Calculated properties

Zn₆P₅ (R3̄c, #167); DFT-r2SCAN; partial DOS of Zn 3d states at EF per eV and Zn atom: 0.033; partial DOS of P 3p states at EF per eV and P atom: 0.74
NaP4N7 (Pmn21); r2SCAN shifted to the HSE06 gap; direct absorption onset at α = 1 μm⁻¹: 5.89 eV; calculated E_onset − Eg: 0.09 eV; direct absorption onset at α = 10 μm⁻¹: 6.17 eV; α at 589 nm (direct transitions only): 0.00 per μm; ideal solar conversion efficiency of a 0.5 micron thick PV cell without phonon-assisted absorption: 0.0 %
ScTiCo4 (F-43m); DFT-r2SCAN; ħω_p: 3.71 eV; square root of the mean-square Fermi velocity: 2.78 ×10⁵ m/s; ρλ: 11.3 ×10⁻¹⁶ Ω m²; transport spin polarization Pt: 39 %
MgCd4Se5 (R3m); r2SCAN+rVV10; rate of change of the band gap with pressure: 42.3 meV/GPa; calculated band-gap deformation potential dE_g/d ln V: -2.25 eV; calculated logarithmic volume derivative of the minimum direct bandgap: -2.25 eV; incompressibility K: 53.2 GPa
Au₅GeSb₄ (I4/mmm, #139); DFT-r2SCAN; ε″ (interband, 3 eV): 7.5; ε″ (interband, 5 eV): 3.3
Ca₄Al₆WO₁₆ (I4̄3m, #217); r2SCAN shifted to the HSE06 gap; long-wavelength refractive index: 1.62; clamped-ion dielectric permittivity ε(∞): 2.64; refractive index at 589 nm: 1.64; Abbe number Vd: 48; direct absorption onset at α = 1 μm⁻¹: 6.26 eV; calculated E_onset − Eg: 0.72 eV
LuNiGa (Pnma); DFT-r2SCAN; elastic stiffness constant C11: 160 GPa; elastic stiffness constant C12: 54.9 GPa; elastic stiffness constant C13: 86.4 GPa; elastic stiffness constant C22: 191 GPa; elastic stiffness constant C23: 102 GPa; elastic stiffness constant C33: 162 GPa
Sc₄NiB₁₄ (P4/mnc, #128); DFT-r2SCAN; reflectance at 450 nm: 39 %; reflectance at 550 nm: 45 %; reflectance at 633 nm: 48 %; reflectance at 650 nm: 48 %
MgFeCo (Imma); DFT-r2SCAN; formation energy: 0.05 eV/atom
Sr₃AtO₇ (Cm, #8); r2SCAN shifted to the HSE06 gap; calculated E_onset − Eg: 0.56 eV; direct absorption onset at α = 10 μm⁻¹: 3.23 eV; α at 589 nm (direct transitions only): 0.00 per μm; ideal solar conversion efficiency of a 0.5 micron thick PV cell without phonon-assisted absorption: 7.8 %
ScMgPtZn (F4̄3m, #216); DFT-r2SCAN; DOS at EF: 0.48 per eV per atom
EuSn₂I₆ (R3̄m, #166); r2SCAN+rVV10 shifted to the HSE06 gap; calculated E_onset − Eg: 0.57 eV; direct absorption onset at α = 10 μm⁻¹: 4.43 eV; α at 589 nm (direct transitions only): 0.00 per μm; ideal solar conversion efficiency of a 0.5 micron thick PV cell without phonon-assisted absorption: 8.3 %
NbPdAuZn (P4mm, #99); DFT-r2SCAN; spectral width of the indefinite-permittivity range: 0.00 eV; average interband ε₂ between 800 and 2500 nm: 40
Mg₄GeSi (R3̄m, #166); DFT-r2SCAN; average net Bader charge per Mg atom: 1.55 e; average net Bader charge per Ge atom: -3.09 e; average net Bader charge per Si atom: -3.13 e
SrLaMo₂O₈ (I4̄, #82); r2SCAN+U; minimum molybdenum–oxygen bond distance d_min: 1.78 Å; minimum lanthanum–oxygen bond distance d_min: 2.46 Å; minimum strontium–oxygen bond distance d_min: 2.58 Å
NiMn₂O₆ (C2/m, #12); r2SCAN+U+rVV10; atomic volume: 10.2 Å³/atom
CsLaVSe₄ (P2₁/m, #11); r2SCAN+rVV10; minimum vanadium–selenium bond distance d_min: 2.29 Å; minimum lanthanum–selenium bond distance d_min: 3.04 Å; minimum cesium–selenium bond distance d_min: 3.57 Å
SrRuAsF (P4/nmm, #129); DFT-r2SCAN; bare Drude plasma energy: 2.45 eV; minimum unscreened plasma energy over polarizations: 0.11 eV; lowest plasmon energy: 4.01 eV; width of the transparent region above the plasmon frequency: 0.00 eV; opaque-surface solar absorptance α_sol: 64 %; light transmittance τv of a 10 nm layer: 29 %
VNi14In (P4/mmm); r2SCAN + SOC; V orbital moment for magnetization along the c axis: -0.018 μ_B; V orbital magnetic moment (spin quantization axis along a): -0.008 μ_B
Sr2PdAl3 (P63/mmc); DFT-r2SCAN; bulk elastic modulus: 56 GPa
Sr₂Au₂AsP (P6̄m2, #187); DFT-HSE06; calculated Eg^SOC: 0.00 eV
Sr₃Ga₂Al (P2₁/c, #14); DFT-r2SCAN; minimum gallium–aluminum bond distance d_min: 2.56 Å; smallest gallium–gallium separation d_min: 2.64 Å; minimum strontium–gallium bond distance d_min: 3.18 Å
Hf₂Ru₅B₂Sb (P4/mbm, #127); DFT-r2SCAN; reflectance at 450 nm: 51 %; reflectance at 550 nm: 48 %; reflectance at 633 nm: 49 %; reflectance at 650 nm: 49 %
Cs₃LaY₂Se₆ (C2/m, #12); r2SCAN+rVV10; atomic volume: 33.2 Å³/atom
La₈Bi₅As (I4̄, #82); r2SCAN+rVV10; Vzz at the As nucleus: 8.13 ×10²¹ V/m²; EFG asymmetry parameter η at the As site: 0.00; magnitude of e²qQ/h at the As site: 61.1 MHz; highest nuclear quadrupole resonance frequency of arsenic: 30.6 MHz
Ca6Bi2AsP (P21/c); r2SCAN+rVV10; elastic stiffness constant C11: 59.3 GPa; elastic stiffness constant C12: 32.6 GPa; elastic stiffness constant C13: 24.2 GPa; elastic stiffness constant C22: 69.5 GPa; elastic stiffness constant C23: 25.5 GPa; elastic stiffness constant C33: 68.0 GPa
Ca₂Ru₃CuGe₄ (P4̄m2, #115), Mössbauer hyperfine parameters of 99Ru; DFT-r2SCAN; average Mössbauer isomer shift (IS) referenced to ruthenium metal: -0.44 mm/s
Ca₂AuP (P2₁/m, #11); DFT-r2SCAN; electron effective mass: 0.32 m₀
C₄H₁₀CoKN₂O₇ (P2/c, #13); r2SCAN + SOC; r2SCAN-calculated gap including spin-orbit effects: 3.00 eV
K₂MgZn₂Se₄ (C2/m, #12); r2SCAN+rVV10 shifted to the HSE06 gap; long-wavelength refractive index: 2.24; clamped-ion dielectric permittivity ε(∞): 5.02; refractive index at 589 nm: 2.35; birefringence Δn at long wavelengths: 0.076; birefringence (λ = 589 nm): 0.094; Abbe number Vd: 15
MnScInS₃ (Pnma, #62); DFT-r2SCAN; Vzz at the Mn nucleus: -6.90 ×10²¹ V/m²; EFG asymmetry parameter η at the Mn site: 0.08; magnitude of e²qQ/h at the Mn site: 55.1 MHz; highest nuclear quadrupole resonance frequency of manganese: 16.5 MHz; Vzz at the Sc nucleus: -0.69 ×10²¹ V/m²; EFG asymmetry parameter η at the Sc site: 0.53
Pd₃Ag₄Au₄ (Immm, #71); DFT-r2SCAN; formation energy: -0.11 eV/atom